Calculated properties

Crystal; Symmetry; Theory; Result; measured
Rb2Pd3Se4; Fddd; r2SCAN; "density 5.43 g/cm³; energy above competing phases -67 meV/atom; cohesive energy 3.49 eV/atom"; -
Cs2K8U5O20; Pmmn, orthorhombic; r2SCAN+rVV10; "density 5.46 g/cm³; energy above competing phases 13 meV/atom; cohesive energy 5.60 eV/atom"; -
CaThNi8B2; P6/mmm, hexagonal; r2SCAN; "density 8.58 g/cm³; energy above competing phases -49 meV/atom; cohesive energy 5.23 eV/atom; states at Fermi level 0.29 per eV per atom"; -
SrAgO2; P3112; r2SCAN; "density 5.47 g/cm³; cohesive energy 4.10 eV/atom; states at Fermi level 0.213 per eV per atom"; -
CaY2BiPo2; P-3m1; r2SCAN+rVV10; "density 7.27 g/cm³; energy above competing phases 1 meV/atom; cohesive energy 4.40 eV/atom; states at Fermi level 0.28 per eV per atom"; -
RbSrVO4; Cmcm, orthorhombic; r2SCAN; "density 3.98 g/cm³; energy above competing phases 42 meV/atom; cohesive energy 5.47 eV/atom"; -
La2C2Cl; P3121, trigonal; r2SCAN; "density 5.36 g/cm³; cohesive energy 5.99 eV/atom; states at Fermi level 0.332 per eV per atom"; -
Li4SrP2; R-3m, rhombohedral; r2SCAN; "density 2.36 g/cm³; energy above competing phases -13 meV/atom; cohesive energy 3.09 eV/atom"; -
AgSCN; C2/m, monoclinic; r2SCAN+D4; "density 3.52 g/cm³; energy above competing phases 321 meV/atom"; AgSCN (C2/c): density 3.746 g/cm³
KHgAs; P63/mmc, hexagonal; r2SCAN+rVV10; "density 6.01 g/cm³; energy above competing phases -40 meV/atom; cohesive energy 2.03 eV/atom; states at Fermi level 0.03 per eV per atom"; -
In2AlF9; P321, trigonal; r2SCAN; "density 3.85 g/cm³; energy above competing phases 26 meV/atom; cohesive energy 4.49 eV/atom"; -
Sr2Ti2O5; P4/mmm, tetragonal; PBEsol; "density 4.99 g/cm³; states at Fermi level 0.37 per eV per atom"; -
NaBaNiH3; P63/mmc, hexagonal; r2SCAN; "density 4.26 g/cm³; energy above competing phases 43 meV/atom; cohesive energy 2.83 eV/atom"; -
Li2Cd3SiSb4; I-42m; r2SCAN; "density 5.26 g/cm³; energy above competing phases 54 meV/atom; cohesive energy 2.38 eV/atom"; -
AgI; Cm; r2SCAN; "density 6.08 g/cm³; energy above competing phases 37 meV/atom; cohesive energy 2.34 eV/atom"; "AgI (iodargyrite, P63mc): density 5.69 g/cm³; AgI (phase not stated): cohesive energy 108 kcal/mol"
Y3CSb; Pm-3m; r2SCAN; "density 5.76 g/cm³; energy above competing phases 51 meV/atom; cohesive energy 5.28 eV/atom; states at Fermi level 0.55 per eV per atom"; -
K2PdP2; Cmcm, orthorhombic; r2SCAN+rVV10; "density 3.41 g/cm³; cohesive energy 3.10 eV/atom; states at Fermi level 0.526 per eV per atom"; density 3.142 g/cm³ (K2PdAs2 type, X-ray)
CsNaAc2O4; P3m1, trigonal; r2SCAN; "density 6.92 g/cm³; energy above competing phases 54 meV/atom; cohesive energy 5.23 eV/atom"; -
CsP5; Imm2, orthorhombic; r2SCAN; "density 2.30 g/cm³; energy above competing phases 81 meV/atom; cohesive energy 3.20 eV/atom"; -
AuSb3; Im-3m, cubic; r2SCAN+rVV10; "density 9.16 g/cm³; energy above competing phases 106 meV/atom; cohesive energy 2.99 eV/atom; states at Fermi level 0.51 per eV per atom"; -
K2PtAs2; Cmcm; r2SCAN+rVV10; "density 5.28 g/cm³; energy above competing phases 174 meV/atom; cohesive energy 3.24 eV/atom; states at Fermi level 0.69 per eV per atom"; -
SrGa2P2; P63/mmc, hexagonal; r2SCAN+rVV10; "density 4.34 g/cm³; energy above competing phases 13 meV/atom; cohesive energy 3.81 eV/atom"; -
Li7Pd4Ga5; P-43m; r2SCAN; "density 6.12 g/cm³; energy above competing phases 5 meV/atom; cohesive energy 3.15 eV/atom; states at Fermi level 0.35 per eV per atom"; -
Pd2Hg; I41/amd, tetragonal; r2SCAN+rVV10; "density 14.04 g/cm³; cohesive energy 3.42 eV/atom; states at Fermi level 0.42 per eV per atom"; -
BiInO3; R3c; r2SCAN; "density 8.52 g/cm³; energy above competing phases 31 meV/atom; cohesive energy 4.18 eV/atom"; -
Nd2MgTi4O12; Pm, monoclinic; r2SCAN; "density 5.09 g/cm³; energy above competing phases 59 meV/atom"; -
Fr2NaAsI6; Fm-3m, cubic; r2SCAN+rVV10; "density 5.16 g/cm³; energy above competing phases 43 meV/atom"; -
BaIr3Ga2; P6/mmm, hexagonal; r2SCAN; "density 12.86 g/cm³; cohesive energy 5.34 eV/atom; states at Fermi level 0.50 per eV per atom"; -
Ti2Fe3Sn; P-3m1, trigonal; r2SCAN; "density 7.31 g/cm³; energy above competing phases 71 meV/atom; cohesive energy 4.60 eV/atom; states at Fermi level 0.64 per eV per atom"; -
Be3ZnPo4; R3m; r2SCAN; "density 7.17 g/cm³; energy above competing phases 19 meV/atom; cohesive energy 2.85 eV/atom"; -
TlY2Te6; I4/mmm, tetragonal; r2SCAN+rVV10; "density 6.72 g/cm³; energy above competing phases 58 meV/atom; cohesive energy 3.85 eV/atom; states at Fermi level 0.17 per eV per atom"; -
CeB2; P6/mmm; r2SCAN; "density 7.25 g/cm³; energy above competing phases 22 meV/atom; cohesive energy 5.98 eV/atom; states at Fermi level 0.61 per eV per atom"; -